Calculated properties

HSE06-D3(BJ)//r2SCAN+rVV10 with a ωB97M-V cluster correction gives the reaction O-H* + SiH3(NiPr2) → O-SiH2(NiPr2)* + H2 (first ligand exchange) on α-cristobalite SiO$_2$(101) at a hydroxyl coverage of 4.9 nm⁻² (one OH per silanol Si) (computational cell spanning 1.63 nm^2) (remark: r2SCAN+rVV10 missed its lab check on barriers) an activation barrier (from the adsorbed state) of 1.74 eV, a transition-state energy (relative to the separated reactants) of 0.86 eV, a reverse barrier (from the adsorbed products) of 2.47 eV and an overall barrier (largest rise from any state to a later one, desorption included) of 1.74 eV.

ωB97M-V//r2SCAN+rVV10 gives the reaction Si-H* + SiH3Cl → Si-Cl* + SiH4 on Si(100)-(2×1):H with one H per dimer atom (1.18 nm² periodic slab model) (remark: r2SCAN+rVV10 missed its lab check on barriers) an activation barrier (from the adsorbed state) of 1.85 eV and a transition-state energy (relative to the separated reactants) of 1.51 eV.